Task: estimate the r2SCAN+rVV10 result for FrRaF3 in R-3c, rhombohedral.
Answer: density 6.40 g/cm³

Task: estimate the HSE06 hybrid DFT result for Cs2ScAlS4 in C2, monoclinic.
Answer: net moment 0.0 μB/atom